Simulation summary

Calculations on a v<sub>La</sub>[0] center in Ag<sub>2</sub>La [Imma, no. 74] (lanthanum chemical potential at its upper limit) with r²SCAN yield a formation energy of 2.45 eV. Calculations on VInCl<sub>3</sub> [R-3, no. 148] with r²SCAN+rVV10 yield a magnetization M of 0.00 Bohr magnetons per atom.